Computed values

Compound & System & Method & Remark & Infrared intensity (per cell, field normal to the surface) [km/mol] \\
\hline
amorphous SiO$_{2}$ with 4.1 OH/nm² & band of the rock of CH3 bonded to N (mixed with the rock of CH3 bonded to C; the lower in wavenumber of 2 such; 4 modes per cell) at the reacting site after the step O-H* + O-Hf(NEtMe)3* → (O)2Hf(NEtMe)2* + HNEtMe (earlier: Hf(NEtMe)4 binds at O-H and loses NEtMe as HNEtMe), in-plane cell area of 1.5 nm² & rev-vdW-DF2 & not checked against measurements; one small patch, and a learned potential made the glass; the product may have lower forms & 4.3 \\
Si(100)-(2×1) with 0.5 ML NH$_{2}$ and 0.5 ML H (one of each on every dimer, NH$_{2}$ all on one side of the row) & band of the Si-N stretch of NH2 bonded to Si (mixed with the motion of the slab's own bonds; 4 modes per cell), in-plane cell area of 1.2 nm² & rev-vdW-DF2 & not checked against measurements & 35 \\